compound  symmetry  functional  result
Sr4Cu3Si  Pmm2  r2SCAN meta-GGA  first-neighbor distance r(Cu–Si) 2.39 Å; NN Cu–Cu separation 2.45 Å; first-neighbor distance r(Sr–Cu) 3.06 Å; first-neighbor distance r(Sr–Si) 3.15 Å
NbRuRhPt  Pmmm, #47  r2SCAN meta-GGA  first-neighbor distance r(Nb–Ru) 2.72 Å; first-neighbor distance r(Rh–Pt) 2.72 Å
MnCoRhAl  F-43m, #216  r2SCAN meta-GGA  first-neighbor distance r(Co–Al) 2.56 Å; first-neighbor distance r(Mn–Co) 2.56 Å; first-neighbor distance r(Mn–Rh) 2.56 Å
Rb2NpO5  P4/mmm, #123  r2SCAN meta-GGA  first-neighbor distance r(Np–O) 1.88 Å; first-neighbor distance r(Rb–O) 3.12 Å
tetragonal KMnF3  I4/mcm, #140  r²SCAN+U  first-neighbor distance r(Mn–F) 2.11 Å; first-neighbor distance r(K–F) 2.76 Å
Hf6NiRh5  Immm, #71  r2SCAN meta-GGA  first-neighbor distance r(Hf–Rh) 2.74 Å; first-neighbor distance r(Hf–Ni) 2.77 Å
C18H12O6Si  P-1, #2  r²SCAN+rVV10  first-neighbor distance r(H–C) 1.08 Å; first-neighbor distance r(C–O) 1.19 Å; NN C–C separation 1.38 Å; first-neighbor distance r(Si–C) 1.86 Å
KLiThBr6  P-31c, #163  r²SCAN+rVV10  first-neighbor distance r(Li–Br) 2.75 Å; first-neighbor distance r(Th–Br) 2.84 Å; first-neighbor distance r(K–Br) 3.22 Å
Sc2MgO  R3m  r2SCAN meta-GGA  first-neighbor distance r(Sc–O) 2.21 Å; NN Mg–Mg separation 3.22 Å
Mg4GeSi  P4/mmm, #123  r2SCAN meta-GGA  first-neighbor distance r(Mg–Ge) 2.75 Å; first-neighbor distance r(Mg–Si) 2.75 Å
Zr2Mo3Ir  P63/mmc, #194  r2SCAN meta-GGA  NN Mo–Mo separation 2.54 Å; first-neighbor distance r(Mo–Ir) 2.74 Å; first-neighbor distance r(Zr–Ir) 3.06 Å
Ac2Zn6Si3  P-62m, #189  r2SCAN meta-GGA  NN Zn–Zn separation 2.49 Å; first-neighbor distance r(Zn–Si) 2.51 Å; first-neighbor distance r(Ac–Si) 3.24 Å
LaCo6Ge4  P-6m2, #187  r2SCAN meta-GGA  first-neighbor distance r(Co–Ge) 2.40 Å; first-neighbor distance r(La–Ge) 3.01 Å
C10H17NO  P-1, #2  r²SCAN+rVV10  first-neighbor distance r(H–O) 0.99 Å; first-neighbor distance r(C–H) 1.09 Å; first-neighbor distance r(C–N) 1.28 Å; NN C–C separation 1.36 Å
V8Ga2Al  C2/m, #12  r2SCAN meta-GGA  NN V–V separation 2.52 Å; first-neighbor distance r(V–Ga) 2.58 Å; first-neighbor distance r(V–Al) 2.60 Å
SrMn2AsP  I4mm, #107  r2SCAN meta-GGA  first-neighbor distance r(Mn–P) 2.43 Å; first-neighbor distance r(Mn–As) 2.53 Å; first-neighbor distance r(Sr–P) 3.34 Å
RbNa2H3  Immm, #71  r2SCAN meta-GGA  first-neighbor distance r(Na–H) 2.26 Å; first-neighbor distance r(Rb–H) 3.07 Å
Zr6WIr5  Immm  r2SCAN meta-GGA  first-neighbor distance r(Zr–Ir) 2.78 Å; first-neighbor distance r(Zr–W) 2.86 Å
Mg5Pt4Cu  P4/mmm, #123  r2SCAN meta-GGA  first-neighbor distance r(Mg–Pt) 2.70 Å; first-neighbor distance r(Mg–Cu) 2.71 Å
KAgInF6  C2, #5  r2SCAN meta-GGA  first-neighbor distance r(In–F) 2.03 Å; first-neighbor distance r(Ag–F) 2.12 Å; first-neighbor distance r(K–F) 2.62 Å
TiNbVZn  P4mm, #99  r2SCAN meta-GGA  first-neighbor distance r(Nb–V) 2.69 Å; first-neighbor distance r(Ti–Zn) 2.73 Å
TiTa2W3  P4/mmm  r2SCAN meta-GGA  first-neighbor distance r(Ti–W) 2.77 Å; first-neighbor distance r(Ta–W) 2.78 Å
Y2Pd2In  Cmmm, #65  r2SCAN meta-GGA  NN Pd–Pd separation 2.75 Å; first-neighbor distance r(Pd–In) 2.80 Å; first-neighbor distance r(Y–Pd) 2.88 Å
Sr4HgSn2  R-3m, #166  r2SCAN meta-GGA  first-neighbor distance r(Sr–Hg) 3.45 Å; first-neighbor distance r(Sr–Sn) 3.46 Å
Mg4SnSe6  Cc, #9  r²SCAN+rVV10  first-neighbor distance r(Sn–Se) 2.46 Å; first-neighbor distance r(Mg–Se) 2.58 Å
Hf2Cr3Si4  P21/c, #14  r2SCAN meta-GGA  first-neighbor distance r(Cr–Si) 2.40 Å; first-neighbor distance r(Hf–Si) 2.65 Å
SrBiOsO6  P-31c, #163  r2SCAN meta-GGA  first-neighbor distance r(Os–O) 1.90 Å; first-neighbor distance r(Bi–O) 2.26 Å; first-neighbor distance r(Sr–O) 2.53 Å
Ba2ReO3N  Cmcm, #63  r2SCAN meta-GGA  first-neighbor distance r(Re–N) 1.87 Å; first-neighbor distance r(Re–O) 2.08 Å; first-neighbor distance r(Ba–O) 2.73 Å
ZrMoFe  Amm2, #38  r2SCAN meta-GGA  first-neighbor distance r(Mo–Fe) 2.53 Å; NN Fe–Fe separation 2.56 Å; NN Mo–Mo separation 2.58 Å; first-neighbor distance r(Zr–Fe) 2.96 Å
Er2Co3Ga9  Cmcm, #63  r2SCAN meta-GGA  first-neighbor distance r(Co–Ga) 2.46 Å; first-neighbor distance r(Er–Ga) 2.93 Å
C16H14O5  P-1  r²SCAN+rVV10  first-neighbor distance r(H–O) 0.99 Å; first-neighbor distance r(C–H) 1.08 Å; first-neighbor distance r(C–O) 1.23 Å; NN C–C separation 1.35 Å
Cu2O(SO4)  C2/m, #12  r2SCAN meta-GGA  first-neighbor distance r(S–O) 1.46 Å; first-neighbor distance r(Cu–O) 1.88 Å